r2SCAN+rVV10 predicts that the reaction Hf(MeCp)2Me(OMe) → Hf(MeCp)2(OMe)* + Me* (Hf(MeCp)2Me(OMe) = methoxo(methyl)bis(methylcyclopentadienyl)hafnium) at a full inhibitor layer of acetic acid (bound by AcOH → C2H3O2* + ½ H2; 6.7 per nm²), less one molecule per cell, on pristine Cu(111) (1.48 nm² cell) (remark: an unconfirmed saddle; the inhibitors move aside, over an unknown barrier) has a length of the reacting Hf–C bond in the transition-state structure of 3.58 angstrom and a length of the reacting C–Cu bond in the transition-state structure of 2.14 angstrom.